r2SCAN+rVV10 gives Bi2 Sn1 (R-3m, #166) a B0 of 35 GPa.
r2SCAN gives Co1 Fe4 Pt3 (P4/mmm, #123) a B0 of 206 GPa.
r2SCAN predicts that Al1 Co6 Pt1 (R-3m, #166) has a B0 of 191 GPa.
PBEsol gives C8 Fe1 Nb4 Sc3 (R-3m, #166) a B0 of 245 GPa.
r2SCAN gives Fe7 Ir1 Nb8 Sb8 (F-43m, #216) a B0 of 180 GPa.
PBEsol gives Fe4 Nb2 Si1 Zr1 (R3m, #160) a B0 of 204 GPa.
r2SCAN predicts that As3 Hf1 Ti4 (Pnma, #62) has a B0 of 145 GPa.
r2SCAN predicts that FeIr4Al3 (P4/mmm) has a B0 of 252 GPa.
r2SCAN predicts that Zr4Sb2O11 (C2/c) has a B0 of 121 GPa.
r2SCAN+U gives C1 F5 Mn1 O3 Sr2 (P2_1/c, #14) a B0 of 55 GPa.
r2SCAN+rVV10 gives Mg3(PO4)2·8H2O (C2/c, #15) a B0 of 54 GPa.
r2SCAN predicts that AcFe2Ge2 (C2/m) has a B0 of 83 GPa.
r2SCAN+U gives In1 Mn2 O6 U1 (R3, #146) a B0 of 155 GPa.
r2SCAN predicts that TiMo3Mn6Ge2 (P3m1) has a B0 of 148 GPa.
r2SCAN predicts that Co3Pd2O7 (P3) has a B0 of 219 GPa.
r2SCAN gives Au1 Bi1 Eu1 O6 Y1 (P1, #1) a B0 of 121 GPa.
r2SCAN predicts that Ir1 Mn11 Pd6 (Pmm2, #25) has a B0 of 124 GPa.
r2SCAN predicts that ZrNF (F-43m) has a B0 of 216 GPa.
r2SCAN+U gives Cu11 O28 W1 Y12 (P1, #1) a B0 of 124 GPa.
r2SCAN+rVV10 gives TiIrAs (Pnma) a B0 of 219 GPa.
r2SCAN+rVV10 predicts that Ag1 Al1 Mn2 Te4 (C2, #5) has a B0 of 21 GPa.
r2SCAN predicts that Al1 Fe4 La2 Si3 (Amm2, #38) has a B0 of 90 GPa.
r2SCAN gives Pd7In5 (P2/m) a B0 of 137 GPa.
r2SCAN predicts that Fe1 Ru1 (R-3m, #166) has a B0 of 226 GPa.
r2SCAN+U gives Fe2 Ge1 Li4 Mn9 O16 (P-4m2, #115) a B0 of 94 GPa.
r2SCAN gives Fe5Ni5Si6 (Amm2) a B0 of 192 GPa.
r2SCAN+U gives 2H-barium manganite (P6_3/mmc, #194) a B0 of 93 GPa.
r2SCAN predicts that Ba1 Na2 O4 Si1 (I-42m, #121) has a B0 of 79 GPa.
r2SCAN predicts that Ca2 Mn1 Nb1 O6 (P1, #1) has a B0 of 163 GPa.
r2SCAN+U predicts that CaFeO2 (I41/amd) has a B0 of 135 GPa.
r2SCAN predicts that B16 Co1 Fe7 (Pm, #6) has a B0 of 322 GPa.
r2SCAN gives Ca1 I1 O6 Sc1 (P-31c, #163) a B0 of 100 GPa.